DFT results

Crystal & Case & Functional & Remark & Result \\
\hline
substitutional fluorine impurity (F_O) in an amorphous oxide of Ga and Zn in the atomic ratio 1:2 & at an O site originally bonded to Ga at 1.77 Å, Zn at 1.90 Å, Zn at 1.96 Å & HSE06 & a learned potential made the glass; not checked against measurements; one site in one model & reaction energy of filling the O vacancy (negative if favourable) (from ½F2, charge 0 when empty and +1 when filled, Fermi level at the conduction band minimum) -3.75 eV; reaction energy of filling the O vacancy (negative if favourable) (from ½F2, charge +2 when empty and +1 when filled, Fermi level at the conduction band minimum) -5.33 eV \\
N_O defect in a-In-Ga-Zn-O with a cation ratio of In:Ga:Zn = 1:4:1 & at an O site originally bonded to Ga at 1.85 Å, Ga at 1.91 Å, Ga at 2.01 Å & DD-PBE0 & a learned potential made the glass; not checked against measurements, and a related check on crystals missed; one site in one model; includes a lasting rearrangement of the glass & reaction energy of filling the O vacancy (negative if favourable) (from ½N2, charge 0 when empty and -1 when filled, Fermi level at the conduction band minimum) -1.09 eV; reaction energy of filling the O vacancy (negative if favourable) (from ½N2, charge +2 when empty and -1 when filled, Fermi level at the conduction band minimum) -2.01 eV \\
substitutional chlorine impurity (Cl_O) in an amorphous oxide of Ga and Zn in the atomic ratio 5:1 & at an O site originally bonded to Ga at 1.85 Å, Ga at 1.85 Å, Ga at 1.89 Å & DD-PBE0 & a learned potential made the glass; not checked against measurements; one site in one model; a lower form of another sort isn't counted & reaction energy of filling the O vacancy (negative if favourable) (from ½Cl2, charge 0 when empty and +1 when filled, Fermi level at the conduction band minimum) 0.52 eV; reaction energy of filling the O vacancy (negative if favourable) (from ½Cl2, charge +2 when empty and +1 when filled, Fermi level at the conduction band minimum) -0.82 eV \\
substitutional chlorine impurity (Cl_O) in an amorphous oxide of In and Zn in the atomic ratio 1:5 & at an O site originally bonded to Zn at 1.94 Å, Zn at 1.94 Å, Zn at 2.03 Å, Zn at 2.14 Å & DD-PBE0 & a learned potential made the glass; not checked against measurements; one site in one model; includes a lasting rearrangement of the glass & reaction energy of filling the O vacancy (negative if favourable) (from ½Cl2, charge +2 when empty and +1 when filled, Fermi level at the conduction band minimum) -2.20 eV \\